Calculated properties

Q: What does r²SCAN+rVV10 give for a (1 0 0) slab of monoclinic RhCuGa2 intermetallic (P21)?
A: The work function φ is 4.57 eV.

Q: What does r2SCAN give for a (2 0 3) slab of orthorhombic Sc2TaN3 (scandium tantalum nitride) (Pnma)?
A: The work function φ is 2.12 eV.

Task: estimate the r2SCAN result for fluorite-type PtGa2(2 1 1).
Answer: work function φ 4.45 eV

Q: What does r2SCAN give for a (10-10) slab of hexagonal W2OsN (tungsten osmium nitride) (P63/mmc)?
A: The work function φ is 5.14 eV.